Simulation summary

Task: estimate the DFT-PBEsol result for Cd5S3Se2 (#160) (biaxially strained by -1.5% in the (11-20) plane).
Answer: hole mass (harmonic mean over directions) 0.228 m_e, energy relative to the unstrained cell 2.725 meV/atom and mean in-plane stress, positive in tension -1.089 GPa

Task: estimate the r²SCAN+D3(BJ) result for cubic LAO (#221) (uniaxially strained by -3% along [110]) (remark: doubtful).
Answer: hole mass (harmonic mean over directions) 0.915 m_e

Q: What does DFT-PBE give for In2Sc5N7 (#166)?
A: The hole mass (harmonic mean over directions) is 0.412 m_e.

Q: What does revPBE give for ZrHfBa2O6 (#123) (remark: doubtful)?
A: The hole mass (harmonic mean over directions) is 1.206 m_e.